1. La-Cu compound LaCu₅ [P6/mmm], keeping the LaCo₅ lattice: DFT-r2SCAN nearest-neighbor distance averaged over all atoms 2.516 angstrom, mean first-shell distance at the Cu site 2.473 angstrom
2. EuPdPtAs₂ (europium palladium platinum arsenide) [P4/nmm]: DFT-PBE lattice constant a 4.488 angstrom, c-axis length 9.888 angstrom, density ρ 10.06 g cm⁻³, nearest-neighbor distance averaged over all atoms 2.674 angstrom, min. Pd–1NN distance 2.460 angstrom, maximum first-shell Pd–neighbour separation r_max 2.551 angstrom